Calculated properties

alpha-Al2O3, gallium replacing aluminum, charge state q = 0 by PBEsol (partly with r2SCAN force constants) + T-matrix (remark: not checked against measurements) → lowest resonant phonon-scattering frequency (sharp or broad, from the scattering phase shifts) 5.7 THz
β-Si3N4, aluminum replacing silicon adjacent to aluminum replacing silicon, minimum-energy configuration at every charge state by hybrid DFT (HSE06) (remark: not checked against measurements) → relaxation volume (charge -1, Fermi level at the valence band top) 9.5 Å³, relaxation volume (charge -1, Fermi level at the conduction band bottom) 7.3 Å³
amorphous HfO2/amorphous InGaZnO4 heterostructure, O atom (bonded to 1 H at 0.97 Å, 1 Ga at 1.94 Å, 1 Zn at 2.06 Å and 1 In at 2.29 Å; bonded to the added H; 5.5 Å into the amorphous InGaZnO4 from the interface) at an O vacancy with added 2 H (charge +2; 5.1 Å into the amorphous InGaZnO4 from the interface) in a stack by HSE06 ΔSCF (remark: atoms' shifts narrowly missed their lab check; one small model of the interface; includes a wider rearrangement of the stack; the passivant doesn't stay bonded at the defect) → core-level O 1s binding-energy shift (relative to the same atom without the defect) 2.63 eV
(110)-oriented silicon with hydrogen surface termination outside the reaction site, band of the scissor of SiH2 bonded to C and Ge (one mode per cell) at the reacting site after the step SiH3CH3(g) → SiH2CH3* + H* (at two bonded surface atoms (bare Ge and bare Ge)), A_cell = 1.3 nm² by DFT-PBEsol (remark: not checked against measurements; the product may have lower forms; rough, from few k-points) → infrared intensity (per cell, summed over both in-plane directions) 140 km/mol
Cl_O in amorphous Ga-Zn oxide (Ga:Zn = 2:1), for E_F at the conduction band minimum and ½Cl2 and ½O2 reservoirs, at the oxygen site formerly bound to gallium at 1.82 and 1.84 Å and zinc at 1.95 Å by hybrid DFT (HSE06) (remark: a learned potential made the glass; not checked against measurements; one site in one model) → formation energy (charge +1) 2.66 eV
Si2CN4 (Aea2), Bi on Si's site, with chemical potentials relative to the elements of 0 eV for Bi and -2.98 eV for Si by r2SCAN with HSE06 band edges (remark: the host itself is unstable; the chemical potentials are unsure; not converged with the cell's size; an unsure finite-size correction; not checked against measurements) → formation energy with Fermi level at valence band top (charge -3) 15.79 eV
pristine (010) facet of Pnma NiSi (smallest lattice constant b), Cl atom (in Cl4W; bonded to W) of reacted WCl5 (split into Cl4W (on Ni and Si) and Cl (on Si)), adsorbed at a surface density of 0.89 × 10¹⁴ per cm² by RPBE ΔSCF on r2SCAN+rVV10 geometries (remark: its lab check passed, but had no case like this; the thin slab distorts; the surface is metastable, as it has a lower form; other products may be lower; a charge-transfer final state, so the main line may lie higher) → core-level Cl 2p3/2 binding energy (from the Fermi level, calibrated to one measured line) 198.42 eV
bare Nb(110) following oxygen adsorption, 19.6 × 10¹⁴ cm⁻² O added, reaction 1/2 O2(g) → O(surface), A = 0.92 nm² per surface cell by rev-vdW-DF2//r2SCAN+rVV10 (remark: r2SCAN+rVV10 missed its lab check; a rebuilt layer, which a real surface needn't reach) → mean reaction energy (from zero up to this coverage) -4.59 eV, mean reaction energy (from 13.0 per nm² up to this coverage) -4.65 eV
otherwise H-covered diamond(001)-2×1, reaction H(g) + SiH2Cl* → SiH2* + HCl(g) (abstraction by a radical) at a surface C atom, a neighbouring C bears H, 1.01 nm² cell by transition-state theory on ωB97M-V//r2SCAN+rVV10 with a CCSD(T) cluster correction (remark: r2SCAN+rVV10 missed its lab check on barriers) → log10 of the rate of crossing the barrier in s⁻¹ (from the gas at 1 Torr, per free site, 700 °C) 1.0, log10 of the rate of crossing the barrier in s⁻¹ (from the gas at 1 Torr, per free site, 900 °C) 1.8, log10 of the rate of crossing the barrier in s⁻¹ (from the gas at 1 Torr, per free site, 1100 °C) 2.4
product complex of the gas-phase abstraction Cu(P(CH3)3)(acac) + O → Cu(P(CH2)(CH3)2)(acac) + OH, triplet; acac: acetylacetonate by PBE0-D3(BJ)//ωB97X-D3(BJ) (remark: not checked against measurements) → enthalpy at 298 K relative to the separated reactants -203.9 kJ/mol
non-crystalline In-Zn oxide of metal composition In:Zn = 1:1, Zn atom (neighbours O at 2.01, 2.01 and 2.04 Å; H at 1.68 Å; nearest metal Zn at 2.79 Å; 1.68 Å from the defect) at an O vacancy holding one H (charge +1; as H on metal; the missing O was bonded to 2 In and 2 Zn; nearest metals Zn at 1.9 Å, In at 2.1 Å, Zn at 2.6 Å, In at 3.0 Å and In at 3.6 Å) by DFT (r2SCAN) (remark: not checked against measurements; a learned potential made the glass; without the cell's charged background, about 0.2 eV higher per unit of positive charge; with the core hole its sign may differ) → initial-state Zn 1s binding-energy shift (relative to its element's mean in the defect-free film) 0.50 eV, initial-state Zn 1s binding-energy shift (relative to the same atom without the defect) 0.48 eV
hydrogenated amorphous silicon carbide (SiC:H) with 42% H (modelled as Si40C44H60), reaction Si-Si + CH3OH → Si-OCH3 + H-Si of one molecule with one Si-Si bond, mean over 3 typical bonds by rev-vdW-DF2 on r2SCAN+rVV10 geometries (remark: the same calculation in r2SCAN+rVV10 missed its lab check on reaction energies; the glass is a bond-switching model; many such bonds gave no path) → reaction energy (from the free gas and the empty glass, negative if favourable) 0.86 eV
Pt(CH3)2(CO)2···NH2 pre-reaction complex for gas-phase abstraction leading to Pt(CH2)(CH3)(CO)2 + NH3, 2S+1 = 2 by ωB97X-D3(BJ) → entropy at 298 K and 1 bar relative to the separated reactants -92.4 J/(mol K), total Hirshfeld charge on the first reactant's atoms 0.01 e, net spin population on the first reactant's atoms 0.02
rutile SnO2 (P42/mnm), C on O's site, net spin 1 μB at charge +5 and 0 μB at charge +4, in a metastable form at charge +5 by DFT (r2SCAN) (remark: it has rearranged away from the named sites; one charge is never the lowest (negative U); the same atoms are lower as another defect; an unsure charge correction; one charge would lose its carrier to a band; from an extrapolated curve; such barriers missed their lab check, and real ones can be far lower) → Marcus capture barrier (electron capture at charge +5) 0.08 eV, Marcus capture barrier (hole capture at charge +4) 0.43 eV
lone Sb ad-atom on Mo(100) by transition-state theory on RPBE with PBEsol's prefactor (remark: the same calculation in r2SCAN+rVV10 missed its lab check on barriers) → rate per path of hopping in the easiest direction (25 °C) 2.1e-06 s⁻¹, rate per path of hopping in the easiest direction (100 °C) 0.0099 s⁻¹, rate per path of hopping in the easiest direction (250 °C) 150 s⁻¹, rate per path of hopping in the easiest direction (400 °C) 31000 s⁻¹
Nb-substituted cubic SrTiO3 (Pm-3m) ([Nb] = 2.1×10²¹ cm⁻³, 12.5% of Ti sites), periodic array of neutral dopants, at the undoped r2SCAN lattice, site symmetry m-3m by DFT (r2SCAN) (remark: not checked against measurements; forms that distort the whole host were lower; the moment in the relaxation may come from a coarse k-mesh) → magnetic moment per dopant 0.60 μB
baddeleyite-type HfO2, interstitial fluorine adjacent to barium replacing hafnium, charge 0, spin 1/2, about C1 symmetry, nucleus: Ba with 1 F at 2.40 Å and 7 O at 2.41 to 2.70 Å, part of the defect, 2.43 Å from the atom with the most spin by PBEsol on HSE06 geometries (remark: a lower, rearranged state exists) → quadrupole coupling eQVzz/h of ¹³⁷Ba 78.9 MHz, net spin on the atom (in its Voronoi cell) 0.041 electrons
gaseous NHF2, name: difluoroamine by G0W0@ωB97X-D3(BJ)//ωB97X-D3(BJ) → binding energy of occupied level 1 (counted from the highest, with levels of like energy grouped) 12.4 eV, binding energy of occupied level 2 (counted from the highest, with levels of like energy grouped) 15.6 eV, binding energy of occupied level 3 (counted from the highest, with levels of like energy grouped) 15.9 eV, binding energy of occupied level 4 (counted from the highest, with levels of like energy grouped) 16.3 eV, binding energy of occupied level 5 (counted from the highest, with levels of like energy grouped) 18.4 eV, binding energy of occupied level 6 (counted from the highest, with levels of like energy grouped) 19.8 eV
non-polar orthorhombic (Pbcn) HfO2 with Sc on 6.25% of the cation sites and compensating vacancies on 1.56% of the O sites, clamped to the polar phase's (001) plane at -1% biaxial strain, in its own lowest orientation, one quasi-random Hf30Sc2O63 cell by HSE06 on r2SCAN+rVV10 geometries (remark: not checked against measurements) → energy relative to the polar Pca21 film 6.0 meV per formula unit
rutile GeO2 (P42/mnm), nitrogen replacing oxygen adjacent to nitrogen replacing oxygen, charge +1, spin 1/2, about C1 symmetry, nucleus: Ge with 5 O at 1.87 to 1.89 Å and 1 N at 2.08 Å, 3.11 Å from the atom with the most spin by PBEsol on HSE06 geometries (remark: this charge is never the stable one; the sign means little, as η is near 1) → quadrupole coupling eQVzz/h of ⁷³Ge 17.6 MHz
amorphous SiO2 on the (-201) surface of β-Ga2O3, O atom (bonded to 3 Si at 1.77 to 1.79 Å; 4.8 Å from the defect's centre; 4.2 Å into the amorphous SiO2 from the interface) at an O vacancy (charge +2; 1.3 Å into the amorphous SiO2 from the interface) in a stack by PBEsol ΔSCF on HSE06 geometries (remark: atoms' shifts narrowly missed their lab check; one small model of the interface; includes a wider rearrangement of the stack; atoms move off their sites) → core-level O 1s binding-energy shift (relative to the same atom without the defect) 2.39 eV, initial-state part of the O 1s shift (relative to the same atom without the defect) 2.66 eV, final-state (screening) part of the O 1s shift (relative to the same atom without the defect) -0.27 eV
polar orthorhombic (Pca21) HfO2 with Pr on 6.25% of the cation sites and compensating vacancies on 1.56% of the O sites, stress-free, one quasi-random Hf30Pr2O63 cell, uniform polarization reversal with oxygen crossing the cation planes, through Pbcm by DFT (LDA) (remark: the same calculation in r2SCAN+rVV10 missed its lab check; real films switch at far lower fields) → intrinsic coercive field from the path's steepest slope (forward) 19.0 MV/cm, intrinsic coercive field from the path's steepest slope (backward) 18.4 MV/cm
AlN (P63mc) with Te on 6.25% of the N sites (3.0×10²¹ cm⁻³), periodic array of neutral dopants, at the undoped r2SCAN lattice, no spin-orbit coupling by HSE06 on r2SCAN geometries (remark: not checked against measurements; the structure may be peculiar to so small a cell) → shift on doping of the lowest level into which the valence band edge splits (majority spin) -0.896 eV, spectral weight of the lowest level into which the valence band edge splits (majority spin) 37 %, shift on doping of the second-lowest level into which the valence band edge splits (majority spin) 0.520 eV, spectral weight of the second-lowest level into which the valence band edge splits (majority spin) 54 %
rhombohedral Bi2Se3, tin replacing selenium, Wyckoff position 6c, coordinated by 3 Bi at an average distance of 2.85 Å by DD-RSH-CAM (remark: this charge state isn't settled) → distance from the Sn atom to its nearest neighbour, Se (charge +4) 2.68 Å, displacement of the Sn atom from the lattice site (charge +4) 1.33 Å, distance from the Sn atom to its nearest neighbour, Se (charge +3) 2.70 Å, displacement of the Sn atom from the lattice site (charge +3) 1.28 Å, distance from the Sn atom to its nearest neighbour, Se (charge 0) 2.75 Å, displacement of the Sn atom from the lattice site (charge 0) 0.62 Å